First-principles data

With DFT (r2SCAN), we obtain for Sn substitution for Cu at the (112)[1-10] symmetric tilt GB in CuAl2 (θ phase) (one solute per 0.83 nm² of boundary area) (remark: not checked against measurements) a min E_seg vs. substitutional solute in bulk CuAl2 (E_seg < 0: segregation favored) of -0.45 eV.